First-principles data

Q: What does r2SCAN give for the neutral gallium vacancy (site 2 of 3) in Ga3Al4P7 (#160) (vs. pure elements, 42 atoms/cell) (remark: doubtful: it includes the strain energy of another functional's geometry)?
A: The formation energy is 5.08 eV.

Q: What does PBE+D3(BJ) give for a neutral native indium interstitial in ordered In0.5Ga0.5S0.5Se0.5 (#156) (vs. pure elements, 32 atoms/cell) (remark: doubtful)?
A: The formation energy is 1.40 eV.

Q: What does PBEsol give for the neutral gallium vacancy (site 2 of 2) in ordered Ga0.75Al0.25As (#115) ((001) biaxial strain ε = +1%, 32-atom cell, relative to the pure elements)?
A: The formation energy is 3.33 eV.

Task: estimate the PET-MAD-S 1.6 (machine-learned potential) result for a neutral C vacancy (6-fold site) in Ga4C3 (R-3m) (28-atom cell, C-rich).
Answer: formation energy 0.13 eV

Q: What does r2SCAN give for neutral oxygen at an interstitial site in Re7B3 (#186) (Re-rich limit, 40-atom supercell) (remark: doubtful)?
A: The formation energy is 1.68 eV.

Task: estimate the PBEsol result for a neutral zinc-on-cadmium antisite defect in ordered Cd0.25Zn0.75O (#156) (vs. pure elements, 32 atoms/cell).
Answer: formation energy -1.09 eV

Task: estimate the vdW-DF result for neutral oxygen at an interstitial site in TaNbCN (#160) (vs. pure elements, 28 atoms/cell) (remark: doubtful: it includes the strain energy of another functional's geometry).
Answer: formation energy 1.93 eV

Q: What does r²SCAN+rVV10 give for a neutral antimony-on-arsenic antisite defect in ordered InP0.25As0.25Sb0.5 (#156) (-0.75% biaxial strain in the (0001) plane of the ordered structure, 32-atom supercell, referenced to the pure elements) (remark: doubtful: it includes the strain energy of another functional's geometry)?
A: The formation energy is 0.43 eV.